Simulation summary

Crystal; Symmetry; Functional; Electronic DOS in a window of about ±0.2 eV centered on the Fermi energy [states/eV per atom]
trigonal Pt₂NiSi₆; P3̄m1; hybrid DFT (HSE06); 0.241